Computed values

r²SCAN gives Sn2AgSc (space group P4/mmm) an interband contribution to ε2 at 0.5 eV of 86, an interband contribution to ε2 at 0.75 eV of 45, an interband contribution to ε2 at 1 eV of 39, an interband contribution to ε2 at 1.25 eV of 29, an interband contribution to ε2 at 1.5 eV of 24 and an interband contribution to ε2 at 2 eV of 24. r²SCAN gives Pu2CuBaN4 (space group Cmcm) a number of electrons in occupied 5f states per Pu atom of 4.9, an occupied Pu 5f band center relative to the Fermi level of -1.65 eV, a number of electrons in occupied 2p states per N atom of 4.0 and an occupied N 2p band center relative to the Fermi level of -3.01 eV.